First-principles data

1. Er2O7Ru2 (Fd-3m), T = 300 K: r²SCAN cutoff frequency for 50% of the phonon heat transport 51 cm^-1, cutoff frequency for 90% of the phonon heat transport 196 cm^-1
2. As2BeGe (I-42d): r²SCAN hole polaron coupling constant α 0.092, dimensionless Fröhlich coupling strength for conduction electrons 0.091
3. H5K3Pt (P4/mbm): r²SCAN (remark: without LO-TO splitting) highest Γ-point phonon frequency 2121 cm^-1
4. KCrSe2 (R-3m): r²SCAN centroid of the K-projected phonon DOS 126 cm^-1, centroid of the Cr-projected phonon DOS 211 cm^-1, centroid of the Se-projected phonon DOS 145 cm^-1
5. In3Mg (Pm-3m): r²SCAN superconducting gap Δ 0.17 meV, relative spread of SC gap values 43 %, London penetration depth λ_L 28 nm, coherence length 1200 nm, electronic specific heat coefficient γ including electron-phonon enhancement 4.8 mJ/(K² mol of formula units), N(E_F) for both spins 0.32 per eV per atom
6. Hf3Lu4O12 (P-1): r²SCAN E_f -3.85 eV/atom
7. Ag2CaO12V4 (P4/nbm), electron transport: r²SCAN+SOC (remark: The electrons are so heavy that they may hop rather than move in bands, which the calculation assumes) absolute Seebeck coefficient S(T = 300 K) at doping level N = 1e+18 cm⁻³ -723 uV/K, absolute Seebeck coefficient S(T = 300 K) at doping level N = 1e+19 cm⁻³ -524 uV/K, absolute Seebeck coefficient S(T = 300 K) at doping level N = 1e+20 cm⁻³ -326 uV/K, absolute Seebeck coefficient S(T = 300 K) at doping level N = 1e+21 cm⁻³ -128 uV/K
8. Mg15O16Zn (P4/mmm): r²SCAN Froehlich coupling parameter of the electron polaron 1.75, polaron binding energy E_pol (electron) 155 meV, polaronic electron mass 0.52 m_0, hole Fröhlich parameter α_h 5.67, average ħω_LO 87 meV